Computed values

Compound & Symmetry & System & Theory & Remark & Calculated band gap [eV] & observed \\
\hline
MgCdS2 & - & (010) film, about 13 Å thick, with Sn for the outermost Mg & HISS & - & 1.41 & - \\
AlInBP3 & Imm2, orthorhombic & - & HSEsol & - & 1.14 & - \\
VNbLi2Se4 & P-6m2, hexagonal & - & hybrid DFT (HSE06) & - & 0.55 & - \\
CoAs2O6 & P-31m, trigonal & - & DFT-LDA & not the ground state & 0.00 & - \\
CrSi & P4/nmm & - & HISS & - & 0.00 & CrSi (P213): band gap = 0 eV (metallic, no gap) \\
O3-NaTiS2 & R-3m & - & hybrid DFT (HSE06) & - & 0.00 & - \\
RhSbS(0 0 1) surface & P2_13, cubic & 6.0 Å thick layer & sX-LDA & - & 0.73 & - \\
AgAuMgBa(11-20) surface & R3m, rhombohedral & 7.1 Å thick layer & DFT-LDA & - & 0.00 & - \\
Sr2PtIn6 & P-3m1 & (10-10) surface, 11.2 Å film & rev-vdW-DF2 & - & 0.00 & - \\
PtRh2Ru(1 0 0) surface & I4/mmm, tetragonal & 7.6 Å thick layer & HISS+SOC & - & 0.00 & - \\
Rh3Mn2Ge & - & (010) film, thickness ≈ 13 Å, indices referred to the ordered cell & DFT (PBEsol) & - & 0.00 & - \\
KFeCl4 (potassium tetrachloroferrate(III)) & P2_1/c, monoclinic & (0 0 1) facet, 4.9 Å thick layer & DFT (PBEsol) & - & 1.46 & - \\
CoSnGe(1 1 0) surface & F-43m, cubic & 18.7 Å thick layer & hybrid DFT (HSE06) & - & 0.00 & - \\
K4AsP3H4 & P1, triclinic & - & hybrid DFT (HSE06) & - & 2.63 & - \\
ordered Mg0.25Cd0.75S0.25Se0.75(0 1 0) surface & Cm, monoclinic & 10.6 Å thick layer & HSEsol & - & 2.56 & - \\
ordered CdS0.25Se0.5Te0.25(1 0 0) surface & I-42m, tetragonal & 15.3 Å thick layer & hybrid DFT (HSE06) & doubtful: the cell's symmetry or starting geometry may have kept it from a lower structure & 1.02 & - \\